ordered CdS0.5Se0.25Te0.25 (space group Cm, No. 8), uniaxially strained by -1.5% along [010]; PBEsol; lattice parameter a: 15.89 Å; b: 4.230 Å; cell length c: 7.459 Å; density: 5.397 g cm⁻³; average nearest-neighbor distance ⟨dNN⟩: 2.580 Å; minimum first-shell coordination distance d_min of Cd: 2.535 Å
Os2CdZn4Ga (space group R-3m, No. 166), at 8 gigapascals; PBE; cell volume per atom: 14.3 A^3/atom
Cs2SiP2 (space group Ibam, No. 72), uniaxially strained by -0.5% along [010]; r2SCAN; calculated min. direct gap: 1.893 eV
HfNb2WN4 (space group Pmm2); PBEsol; lattice parameter a: 2.957 Å; b: 5.562 Å; cell length c: 5.107 Å; density: 11.95 g cm⁻³; average nearest-neighbor distance ⟨dNN⟩: 2.170 Å; minimum first-shell coordination distance d_min of Nb: 2.182 Å
CsCl-type TiCo, uniaxially strained by -2.25% along [111]; LDA (remark: doubtful); density of states within about 0.2 eV of the Fermi energy: 1.294 states/eV per atom; Fermi velocity averaged over the Fermi surface: 3.391 10⁵ m/s; strain energy: 3.467 meV per atom; uniaxial stress (+ tensile, − compressive): -4.160 GPa
Sn3Ge5Si4 (space group P3m1); PET-MAD-S 1.6 (machine-learned potential); min. optical phonon freq. at Γ (imag. as negative): 33.64 1/cm
ordered GeS0.25Se0.5Te0.25 (space group Pm, No. 6), uniaxially strained by -1.5% along [010]; rev-vdW-DF2; lattice parameter a: 4.534 Å; b: 3.860 Å; cell length c: 11.00 Å; density: 5.246 g cm⁻³; average nearest-neighbor distance ⟨dNN⟩: 2.562 Å; minimum first-shell coordination distance d_min of S: 2.441 Å
Mg3ZnO4 (space group Imm2), -2% uniaxial strain along [100]; PBE; total (electronic + ionic) dielectric constant: 10.4